Calculated properties

Ca₂IrO₆Zn (space group No. 14) | r²SCAN | bulk modulus 153 GPa
Pd$_7$Se$_4$ (space group P2$_1$2$_1$2) | r²SCAN | bulk modulus 120 GPa
FeOsO$_4$ (space group Cmmm) | r²SCAN | bulk modulus 213 GPa
Li$_2$CuVO$_4$ (space group Pna2$_1$) | r2SCAN+U | bulk modulus 84 GPa
Li$_7$SbSe$_2$ (space group I4/mmm) | r²SCAN | bulk modulus 34 GPa
Co$_8$Ni$_3$Pt$_5$ (space group P4/mmm) | r²SCAN | bulk modulus 223 GPa
V$_2$Ni$_2$In (space group P4/mbm) | r²SCAN | bulk modulus 146 GPa
Mn4Rh2AlGe (space group I4mm) | r²SCAN | bulk modulus 116 GPa
Zr$_3$O (space group P6$_2$22) | PBEsol | bulk modulus 140 GPa
quadruple perovskite CaCu$_3$Fe$_4$O$_{12}$ (space group Im-3) | r2SCAN+U | bulk modulus 200 GPa
RbSrLuTeO$_6$ (space group F-43m) | r²SCAN | bulk modulus 145 GPa
FeCoIrPt (space group P4$_2$/mmc) | r²SCAN | bulk modulus 236 GPa